At the PBEsol level, CdHfSi2O7 (space group C2) (-2.4% biaxial strain in the (100) plane, other dimensions held) shows a mh* (harmonic average over directions) of 1.701 m_e and a ⟨σ∥⟩ (tension positive) of -8.687 GPa.
At the PBE level, MgZnO2 (space group P-4m2) (-1.2% biaxial strain in the (001) plane) (remark: doubtful) shows a mh* (harmonic average over directions) of 0.755 m_e.
At the PW91 level, LuO4Sb (space group P2_12_12) (remark: doubtful: it relaxed to a cell whose proportions differ from the given one's by over 8%) shows a mh* (harmonic average over directions) of 2.214 m_e.
At the BLYP+D3(BJ) level, CGeO2Sr6 (space group Imm2) shows a mh* (harmonic average over directions) of 0.504 m_e.
According to PBE, SnGeSiN4 (space group Pm) (remark: doubtful) has a mh* (harmonic average over directions) of 1.883 m_e.
At the PBEsol level, O6Sb2W (space group Aea2) shows a mh* (harmonic average over directions) of 1.841 m_e.
According to GFN1-xTB (tight binding), GeSi6 (space group R3m) (biaxially strained by -1% in the (0001) plane) has a mh* (harmonic average over directions) of 0.301 m_e, a strain energy of 2.498 meV per atom and a ⟨σ∥⟩ (tension positive) of -1.812 GPa.
At the GLLB-SC level, a two-dimensional structure of Sb2SnTe4 (under an in-plane biaxial strain of +1.5%) shows a mh* (harmonic average over directions) of 0.495 m_e.
According to rVV10, MoSe2Te2W (space group P-6m2) (biaxially strained by +1% in the (0001) plane) (remark: doubtful) has a mh* (harmonic average over directions) of 0.977 m_e.
According to rVV10, WMoO6 (space group Pmc21) has a mh* (harmonic average over directions) of 1.760 m_e, an isotropic shear modulus μ (Hill approximation) of 48.55 GPa and a Hill Young's modulus EH of 116.6 GPa.
According to mBJ, perovskite MgGeO3 (space group Pnma) (-3% uniaxial strain along [001]) has a mh* (harmonic average over directions) of 1.661 m_e.
At the BLYP level, ordered Cd0.5Zn0.5Te (space group P3m1) (biaxially strained by +1% in the (0001) plane) shows a mh* (harmonic average over directions) of 0.106 m_e, a strain energy of 1.164 meV per atom and a ⟨σ∥⟩ (tension positive) of 0.625 GPa.
According to PBE, 4H-SiC (space group P63mc) (+1% biaxial strain in the (0001) plane) has a mh* (harmonic average over directions) of 0.610 m_e, a strain energy of 3.665 meV per atom and a ⟨σ∥⟩ (tension positive) of 5.568 GPa. In experiments on unstrained SiC (4H, P63mc), the hole mass is 1 m_e (300 K).
At the r2SCAN level, Y2Zr2O7 (space group Fd-3m) (-1.6% biaxial strain in the (001) plane) (remark: doubtful) shows a mh* (harmonic average over directions) of 0.850 m_e.
According to PBE+D3, lanthanum aluminium oxide (space group Imma) (biaxially strained by -2% in the (001) plane) has a mh* (harmonic average over directions) of 0.989 m_e.
At the LDA level, CdPbSSe (space group Pmm2) (remark: doubtful) shows a mh* (harmonic average over directions) of 0.722 m_e.
At the PBE+D3(BJ) level, Ga3InS2Se2 (space group P3m1) shows a mh* (harmonic average over directions) of 0.276 m_e.
According to PBEsol, barium difluoride (space group Pnma) (in the PbF2 lattice) (remark: doubtful) has a mh* (harmonic average over directions) of 2.018 m_e.
At the r2SCAN level, Sr3ZrHfTiO9 (space group Amm2) (+0.75% biaxial strain in the (100) plane) shows a mh* (harmonic average over directions) of 1.442 m_e, a strain energy of 1.517 meV per atom and a ⟨σ∥⟩ (tension positive) of 2.628 GPa.
At the r2SCAN level, S4SnSr2 (space group Ama2) (remark: doubtful) shows a mh* (harmonic average over directions) of 1.425 m_e.
According to LDA, disilicon dinitride oxide (space group Cmc2_1) has a mh* (harmonic average over directions) of 2.121 m_e.
At the r2SCAN level, Ga3AlN4 (space group Pm) shows a mh* (harmonic average over directions) of 0.634 m_e, an isotropic shear modulus μ (Hill approximation) of 118.3 GPa, a Hill Young's modulus EH of 296.6 GPa, a polycrystalline Poisson's ratio ν (Hill average) of 0.254 and a hardness (Vickers, empirical estimate) of 17.86 GPa.
At the PBE+D3(BJ) level, CdHgTe4Zn2 (space group I-4) shows a mh* (harmonic average over directions) of 0.117 m_e.
According to rev-vdW-DF2, a sheet of HfS2 has a mh* (harmonic average over directions) of 0.262 m_e.
At the PBE level, HfZrO4 (space group P-4m2) (at 4 GPa) (remark: doubtful) shows a mh* (harmonic average over directions) of 1.624 m_e.
At the PBE level, La2O6SrZr (space group P2_1/c) (remark: doubtful) shows a mh* (harmonic average over directions) of 1.810 m_e.
According to PBE, B3N2P (space group Imm2) (remark: doubtful) has a mh* (harmonic average over directions) of 0.367 m_e.
At the r²SCAN+SOC level, hafnium(IV) oxide (space group P4_2/nmc) (remark: doubtful) shows a mh* (harmonic average over directions) of 1.271 m_e.
According to PBEsol, ClNaO3 (space group P2_1/m) (remark: doubtful) has a mh* (harmonic average over directions) of 2.887 m_e.
According to PBE, O6PbSr2Zr (space group P4/mmm) (remark: doubtful) has a mh* (harmonic average over directions) of 0.705 m_e.
At the r2SCAN level, AsAu3Se3 (space group R3c) shows a mh* (harmonic average over directions) of 1.086 m_e.
According to GLLB-SC, ordered Sc0.75Al0.25N (space group C2/m) has a mh* (harmonic average over directions) of 0.482 m_e.